Simulation summary

A neutral O vacancy (V(O)) (site 1 of 2) in LuO₈Si₂Ta (I4̄m2) (36-site supercell, all Δμ = 0 relative to the elemental phases) was studied in HSE06, where its formation energy equals 5.90 eV. Within r2SCAN+D3(BJ), a neutral Ta interstitial in HfTaSSe3 (P3m1) (24-atom cell, from the pure elements) is found to have a formation energy of 0.33 eV. Within PBEsol, a neutral Cu vacancy (V(Cu)) in CuHfPt₆ (P4/mmm) (32-site supercell, all Δμ = 0 relative to the elemental phases) is found to have a formation energy of 1.20 eV. Within MACE-MPA-0 (machine-learned potential), a neutral O vacancy (V(O)) in Ba₃MgO (Pm3̄m) (40-site supercell, all Δμ = 0 relative to the elemental phases) is found to have a formation energy of 5.37 eV. Within r2SCAN+SOC, a neutral Pd-on-Sc antisite (Pd(Sc)) in Pd₈Sc₂Te (P4/mmm) (33-site supercell, all Δμ = 0 relative to the elemental phases) (remark: doubtful: it includes the strain energy of another functional's geometry) is found to have a formation energy of 3.62 eV. Within vdW-DF2, a neutral As-on-In antisite (As(In)) in As₇Ga₄In₃ (R3) (28-site supercell, all Δμ = 0 relative to the elemental phases) (remark: doubtful: it includes the strain energy of another functional's geometry) is found to have a formation energy of 1.36 eV. Within PBEsol, a neutral Te vacancy (V(Te)) in BTeZr₂ (P6₃/mmc) (32-site supercell, all Δμ = 0 relative to the elemental phases) is found to have a formation energy of 3.40 eV. Within r2SCAN+D3(BJ)-ATM, neutral interstitial Ti (Tiᵢ) in Ag₃S₈Ti₃ (R3̄m) (28-site supercell, all Δμ = 0 relative to the elemental phases) (remark: doubtful: the cells may differ in a second way, such as a distortion that only some of them made, so their differences needn't come from the stated change) is found to have a formation energy of -3.21 eV.